DFT results

Task: estimate the RPBE//r2SCAN+rVV10 result for the reaction O-H* + Ta(NMe2)5 → O-Ta(NMe2)4* + HNMe2 (first ligand exchange) on hydroxylated hexagonal La2O3(0001) with a surface OH concentration of 10.0 × 10¹⁴ cm⁻² (1.20 nm² cell) (remark: not checked against measurements).
Answer: precursor-state adsorption energy before reaction (negative = bound) 1.51 eV, energy change on going from the separated reactants to the separated products -0.14 eV, ΔE_rxn from the separated reactants to the separated products, at the most favourable site found 0.18 eV, reaction energy ΔE, separated reactants → adsorbed products (before desorption) 0.97 eV and desorption energy of the gas-phase product -1.11 eV

Q: What does harmonic transition-state theory on RPBE//rev-vdW-DF2 give for bond cleavage in adsorbed CH2CCH yielding CHCCH* + H* on the Mo/Si termination of tetragonal MoSi2(110)?
A: The log₁₀ of the forward rate constant k_f (s⁻¹) at 200 °C is 4.9, the log₁₀ of the forward rate constant k_f (s⁻¹) at 300 °C is 6.3, the log₁₀ of the forward rate constant k_f (s⁻¹) at 400 °C is 7.3 and the log10 of the reverse reaction rate per site in s⁻¹ at unit coverages and 300 °C is 7.9.

Q: What does transition-state theory on r2SCAN+rVV10 give for the reaction Zn-O + H2 → Zn-H + H-O of one molecule with one Zn-O bond in amorphous Zn2SiO4 (at one 2.01 Å bond picked for a low product, with the attacked Zn bonded to 5 O, and the leaving O to 1 Si and 2 Zn at angles of 95° and 140° to the bond) (remark: not checked against measurements; a learned potential made the glass; other bonds change too; may be several orders of magnitude too high; the search is unsure in glasses with a metal; reducing the cations instead may be far more favourable; no tunnelling or back reaction)?
A: The log10 of the first-order rate constant in s⁻¹ at 25 °C for a molecule adjacent to the bond is -7.3 and the log₁₀ of the pseudo-first-order rate constant per bond in s⁻¹, in equilibrium with gas at 1 bar and 25 °C is -11.6.

Task: estimate the optB88-vdW//rev-vdW-DF2 result for OOH adsorbed on the (0001) surface of Ru precovered with 3.1 Me-amd per nm² (1.59 nm² cell, Me-amd: N,N'-dimethylacetamidinate) (remark: the same calculation in rev-vdW-DF2 missed its lab check on clean surfaces; an adsorbed state may be short-lived; a bond is so stretched that an adsorbate may be little more than its pieces; includes a transfer of charge that depends on the cell, and is probably overstated; the clean surface was searched harder than the layer; the clean surface's cell may differ in width).
Answer: adsorption energy difference from the bare surface (positive if weaker) 0.24 eV